First-principles data

crystal, space group, system, theory, result
Al8Ca3La, "R3m, rhombohedral", "neutral Ca-site vacancy (next to 12 Al, 1 Ca and 3 La), 48 atoms per supercell, pure elements as reference", r2SCAN, E_f 1.9 eV
V3Al, Pm-3n, -, SevenNet-l3i5 (machine-learned potential), atomic volume 14 Å3/atom